bcc W, substitutional zirconium, 1/32 substitution by r2SCAN → electronic density of states near the Fermi level (within about 0.4 eV) 0.403 states/eV per atom
Sc3Ni2In4 (#174), gallium substitutional on indium (11-fold site), 1/12 substitution by r2SCAN → electronic density of states near the Fermi level (within about 0.4 eV) 0.373 states/eV per atom
Sc4RuInGa2 (#166) by WC → electronic density of states near the Fermi level (within about 0.4 eV) 0.471 states/eV per atom
BaMg4In8 (#12), neutral antisite indium on the magnesium sublattice (site 1 of 2), 26-atom supercell by HSE06 → electronic density of states near the Fermi level (within about 0.4 eV) 0.340 states/eV per atom